DFT results

According to HSE06 on r2SCAN geometries, ZnTe:Cu (F-43m, [Cu] = 1.1×10²¹ cm⁻³, 6.25% of the Zn sublattice) (periodic impurity array (q = 0), undoped r2SCAN+rVV10 latt. params., w/o SOC) (remark: this method missed its lab check) has a computed Eg(charged) − Eg(neutral) for the undoped host with as many holes in jellium of -0.010 eV, an absorption-edge blueshift for the pristine host with as many holes and a uniform compensating background of 0.460 eV, a hole optical effective mass (undoped host, same hole concentration, jellium background) of 0.533 m₀ and an unscreened plasma energy of the pristine host with as many holes and a uniform compensating background charge of 1.70 eV.
According to TASK on r2SCAN geometries, B-doped InGaZnO₄ (R3m, 6.25% of Zn sites, 7.7×10²⁰ cm⁻³) (Ga and Zn ordered into separate layers, periodic C1h impurity centers in the neutral charge state, lattice vectors from r2SCAN before doping, SOC off) (remark: the same calculation in HSE06 missed its lab check; another form is close in energy, and other methods may prefer it) has a computed band gap change of the undoped host at the same electron concentration in a jellium background of -0.023 eV, an increase in the optical gap ΔEg,opt (undoped host, equal electron density in jellium) of 0.906 eV, an optical effective mass of the undoped host with the same number of electrons added in a jellium background of 0.399 m₀ and an unscreened plasma frequency of the undoped host with the same number of electrons in a jellium background of 1.63 eV.
At the DFT-r2SCAN level, BAs (F-43m) with S on 6.25% of the As sites (2.3×10²¹ cm⁻³) (periodic array of neutral dopants, at the undoped r2SCAN lattice, no spin-orbit coupling) (remark: the same calculation in HSE06 missed its lab check) shows a computed band gap change of the undoped host at the same electron concentration in a jellium background of -0.019 eV, an optical effective mass of the undoped host with the same number of electrons added in a jellium background of 0.404 m₀ and an unscreened plasma frequency of the undoped host with the same number of electrons in a jellium background of 2.79 eV.